Compound	Space group	Method	Average partial charge on silver by Bader partitioning [e]	Average partial charge on strontium by Bader partitioning [e]	Average partial charge on germanium by Bader partitioning [e]	Average partial charge on selenium by Bader partitioning [e]	Average partial charge on sulfur by Bader partitioning [e]
monoclinic SrAg₂GeSe₂S₂	C2, #5	r²SCAN	0.35	1.59	1.23	-0.81	-0.94